Computed values

DFT (r2SCAN) predicts that PdHg (P2₁3) has a computed bandgap of 0.00 eV.
hybrid DFT (HSE06) gives Li₂CdPb (F4̄3m) a computed bandgap of 0.00 eV.
hybrid DFT (HSE06) gives NaLiFe2Cl8 (I-4m2) a computed bandgap of 3.58 eV.
DFT (r2SCAN) predicts that NaAgIrCl6 (P-31c) has a computed bandgap of 0.00 eV.
r2SCAN+rVV10 gives SrLa₅Te₈ (I4̄) a computed bandgap of 0.00 eV.
DFT (r2SCAN) gives TbCd3 (P63/mmc) (remark: 4f levels left out) a computed bandgap of 0.00 eV.
hybrid DFT (HSE06) gives Ba₆AsN₂Br₃ (C2/m) a computed bandgap of 2.02 eV.
hybrid DFT (HSE06) predicts that Zr2TeSe2 (Immm) has a computed bandgap of 0.00 eV.